Calculated properties

[r²SCAN+U] rhombohedral VFeO₃ (space group #148): magnetic moment = 0.6 Bohr magnetons per atom [observed: VFeO3 (phase not stated): saturation moment per atom = 0.03 μB (4.2 K, at 11 kG, weak net moment, vibrating coil magnetometer)]
[r²SCAN] NbMn2AlC2 (space group P63/mmc): magnetic moment = 0.0 Bohr magnetons per atom
[r²SCAN] monoclinic SnAg₂SrO₄ (space group #7): magnetic moment = 0.0 Bohr magnetons per atom
[r²SCAN] hexagonal InPtLa (space group #189): magnetic moment = 0.0 Bohr magnetons per atom
[r²SCAN+rVV10] monoclinic Mg₃TeO₅ (space group #11): magnetic moment = 0.0 Bohr magnetons per atom
[HSE06] Fe3GaO6 (space group Pna21): magnetic moment = 0.5 Bohr magnetons per atom
[r²SCAN] orthorhombic TiInO (space group #36): magnetic moment = 0.0 Bohr magnetons per atom
[r²SCAN] cubic PaP (space group #225): magnetic moment = 0.0 Bohr magnetons per atom